First-principles data

With r²SCAN+rVV10, we obtain for Pb1 S4 Th1 Tl2 (P2/m) a nearest-neighbour bond length d(Th–S) of 2.75 Å, a nearest-neighbour bond length d(Pb–S) of 2.95 Å and a nearest-neighbour bond length d(Tl–S) of 3.15 Å.
Calculations on Y2In2SeS3 (P3m1) with r²SCAN+rVV10 yield a nearest-neighbour bond length d(Y–S) of 2.73 Å, a nearest-neighbour bond length d(Y–Se) of 2.86 Å, a nearest-neighbour bond length d(In–S) of 3.15 Å and a nearest-neighbour bond length d(In–Se) of 3.18 Å.
With r²SCAN, we obtain for Fe4 Ge1 Zn1 (C2/m) a shortest Fe–Fe distance of 2.46 Å, a nearest-neighbour bond length d(Fe–Ge) of 2.52 Å and a nearest-neighbour bond length d(Fe–Zn) of 2.53 Å.
With r²SCAN, we obtain for La3 Pd1 Zn3 (Imm2) a nearest-neighbour bond length d(Pd–Zn) of 2.62 Å, a shortest Zn–Zn distance of 2.65 Å, a nearest-neighbour bond length d(La–Pd) of 3.03 Å and a nearest-neighbour bond length d(La–Zn) of 3.13 Å.
With r²SCAN, we obtain for Ca3 Ce2 P6 Ti1 (C2/m) a nearest-neighbour bond length d(Ti–P) of 2.62 Å, a nearest-neighbour bond length d(Ce–P) of 2.81 Å and a nearest-neighbour bond length d(Ca–P) of 2.89 Å.
Calculations on Co1 In2 Sc5 (Pbam) with r²SCAN yield a nearest-neighbour bond length d(Sc–Co) of 2.69 Å and a nearest-neighbour bond length d(Sc–In) of 2.95 Å.
With r²SCAN, we obtain for As1 Co1 Ta1 (Pnma) a nearest-neighbour bond length d(Co–As) of 2.33 Å and a nearest-neighbour bond length d(Ta–As) of 2.64 Å.
With r²SCAN+U, we obtain for Bi2 O24 P6 V3 (P1) a nearest-neighbour bond length d(P–O) of 1.49 Å, a nearest-neighbour bond length d(V–O) of 1.76 Å and a nearest-neighbour bond length d(Bi–O) of 2.12 Å.
Calculations on Li2YScS4 (P2/m) with r²SCAN yield a nearest-neighbour bond length d(Sc–S) of 2.60 Å, a nearest-neighbour bond length d(Li–S) of 2.65 Å and a nearest-neighbour bond length d(Y–S) of 2.70 Å.
Calculations on Br1 Cl2 U1 (Cmcm) with r²SCAN+rVV10 yield a nearest-neighbour bond length d(U–Cl) of 2.89 Å and a nearest-neighbour bond length d(U–Br) of 3.02 Å.
With r²SCAN+rVV10, we obtain for Cs1 Pt1 Rb1 Te2 (Imm2) a nearest-neighbour bond length d(Pt–Te) of 2.66 Å, a nearest-neighbour bond length d(Rb–Te) of 3.67 Å and a nearest-neighbour bond length d(Cs–Te) of 3.73 Å.
Calculations on NaSb5O8 (P-1) with r²SCAN yield a nearest-neighbour bond length d(Sb–O) of 1.95 Å and a nearest-neighbour bond length d(Na–O) of 2.31 Å.
Calculations on Br8 Cu1 K1 Y2 (P-1) with r²SCAN+rVV10 yield a nearest-neighbour bond length d(Cu–Br) of 2.29 Å, a nearest-neighbour bond length d(Y–Br) of 2.68 Å and a nearest-neighbour bond length d(K–Br) of 3.07 Å.
Calculations on Am1 O6 Pd1 Ra2 (Fm-3m) with r²SCAN yield a nearest-neighbour bond length d(Pd–O) of 2.06 Å, a nearest-neighbour bond length d(Am–O) of 2.17 Å and a nearest-neighbour bond length d(Ra–O) of 2.99 Å.
With r²SCAN, we obtain for Al1 Cu2 Rh1 Sc4 (R-3m) a nearest-neighbour bond length d(Sc–Rh) of 2.70 Å, a nearest-neighbour bond length d(Sc–Cu) of 2.74 Å and a nearest-neighbour bond length d(Sc–Al) of 2.88 Å.
Calculations on Ir3 P4 Rh1 Y2 (P-4m2) with r²SCAN yield a nearest-neighbour bond length d(Ir–P) of 2.32 Å, a nearest-neighbour bond length d(Rh–P) of 2.45 Å and a nearest-neighbour bond length d(Y–P) of 3.08 Å.
Calculations on Cs2 Ge1 O2 S1 (C2/m) with r²SCAN+rVV10 yield a nearest-neighbour bond length d(Ge–O) of 1.71 Å, a nearest-neighbour bond length d(Ge–S) of 2.16 Å and a nearest-neighbour bond length d(Cs–O) of 2.95 Å.
With r²SCAN, we obtain for Rh2 Si1 Y2 (C2/c) a nearest-neighbour bond length d(Rh–Si) of 2.44 Å and a nearest-neighbour bond length d(Y–Rh) of 2.87 Å.
With r²SCAN, we obtain for Ca1 Ga1 Mg4 (Pmma) a nearest-neighbour bond length d(Mg–Ga) of 2.70 Å and a nearest-neighbour bond length d(Ca–Ga) of 3.05 Å.
With r²SCAN, we obtain for B2 Ir3 Na1 (P6/mmm) a nearest-neighbour bond length d(Ir–B) of 2.16 Å and a shortest Na–Na distance of 2.85 Å.
Calculations on Fe2 Ge2 U1 (I4/mmm) with r²SCAN yield a nearest-neighbour bond length d(Fe–Ge) of 2.44 Å and a nearest-neighbour bond length d(U–Ge) of 3.11 Å.
With r²SCAN+rVV10, we obtain for Gd1 I6 Tl3 (C2) a nearest-neighbour bond length d(Gd–I) of 3.05 Å and a nearest-neighbour bond length d(Tl–I) of 3.38 Å.
Calculations on CdInPS (R3m) with r²SCAN+rVV10 yield a nearest-neighbour bond length d(In–P) of 2.52 Å, a nearest-neighbour bond length d(Cd–P) of 2.53 Å and a nearest-neighbour bond length d(In–S) of 2.53 Å.
Calculations on Nb1 Sn1 Ti1 (I4/mmm) with r²SCAN yield a shortest Nb–Nb distance of 2.81 Å and a nearest-neighbour bond length d(Ti–Sn) of 2.81 Å.